Ru(acac)3* → Ru(acac)2* + acac* on Si-precovered Ru(0001) (12.6 Si/nm²) (1.59 nm² cell, acac: acetylacetonate) was studied in harmonic transition-state theory on optB88-vdW//rev-vdW-DF2 (remark: the same calculation in rev-vdW-DF2 missed its lab check on clean surfaces' barriers; the layer has a lower arrangement that the search missed; the search may have missed a lower arrangement of the layer; the path may rise further; only an estimate, as no saddle converged; may be too fast, as any rise to the separated fragments isn't counted), where its log10 of the probability of reaction per surface impingement from the gas at 300 °C equals -3.1. Within harmonic transition-state theory on RPBE//rev-vdW-DF2, the elementary step HCOOH* → CHOH* + O* on PF3-covered Mo(110) with 3.6 preadsorbed PF3 per nm² (1.12 nm² surface supercell) (remark: any barrier to entering the layer is left out) is found to have a log10 of the reactive uptake coefficient at 300 °C, excluding site blocking by the layer of -1.6. Within harmonic transition-state theory on RPBE//rev-vdW-DF2, CH3CH2I* → C2H5* + I* on Ir(111) precovered with 4.8 I/nm² (1.03 nm² surface supercell) (remark: any barrier to entering the layer is left out; further bonds break past the saddle) is found to have a log10 of the reactive uptake coefficient at 300 °C, excluding site blocking by the layer of -14.2. SiCl4* → SiCl3* + Cl* on the Ni-terminated (100) surface of δ-Ni2Si (b < a < c setting) with 3.8 SiCl/nm² preadsorbed (1.05 nm² surface supercell) was studied in harmonic transition-state theory on rev-vdW-DF2 (remark: this method missed its lab check on clean surfaces' barriers; any barrier to entering the layer is left out; the saddle is mainly another motion than the bond's breaking), where its log10 of the reactive uptake coefficient at 300 °C, excluding site blocking by the layer equals -0.3. Within harmonic transition-state theory on rev-vdW-DF2, the reaction Ru(EtCp)2* → Ru(cyclo[C(CHCH3)CHCHCHCH])(EtCp)* + H* on Al-terminated RuAl(100) precovered with 13.6 H per nm² (1.61 nm² surface supercell) (remark: this method missed its lab check on clean surfaces' barriers; any barrier to entering the layer is left out; may be too fast, as any rise to the separated fragments isn't counted) is found to have a log10 of the reactive uptake coefficient at 300 °C, excluding site blocking by the layer of -0.7. Within harmonic transition-state theory on optB88-vdW//rev-vdW-DF2, Rh(acac)3* ⟶ Rh(acac)2* + acac* over Rh(111) at an acac precoverage of 1.3 nm⁻² (1.57 nm² cell, acac: acetylacetonate) (remark: the same calculation in rev-vdW-DF2 missed its lab check on clean surfaces' barriers; any barrier to entering the layer is left out; DFT didn't follow the whole path; may be too fast, as any rise to the separated fragments isn't counted; further bonds break past the saddle) is found to have a log10 of the reactive uptake coefficient at 300 °C, excluding site blocking by the layer of -6.9. Within harmonic transition-state theory on optB88-vdW//rev-vdW-DF2, the SiH2I2* → SiHI2* + H* step on Si-terminated NbSi2(10-12) at a CH3 precoverage of 7.8 nm⁻² (1.53 nm² surface supercell) (remark: the same calculation in rev-vdW-DF2 missed its lab check on clean surfaces' barriers; the surface itself rearranges; the layer rearranges into a higher form than its reference, and a lower one may exist; may include a further rebuilding of the surface; any barrier to entering the layer is left out) is found to have a log10 of the reactive uptake coefficient at 300 °C, excluding site blocking by the layer of -10.8. the MoOBr2–O bond-breaking step MoO2Br2* → MoOBr2* + O* on Si-terminated t-MoSi2(112) with 6.5 CH3 nm⁻² preadsorbed (1.24 nm² surface supercell) was studied in harmonic transition-state theory on rev-vdW-DF2 (remark: this method missed its lab check on clean surfaces' barriers; the layer has a lower arrangement that the search missed; the saddle has no imaginary mode on a rigid slab; the surface itself rearranges; the layer rearranges into a higher form than its reference, and a lower one may exist; may include a further rebuilding of the surface; may be too fast, as any rise to the separated fragments isn't counted), where its log10 of the reactive uptake coefficient at 300 °C, excluding site blocking by the layer equals 0.0.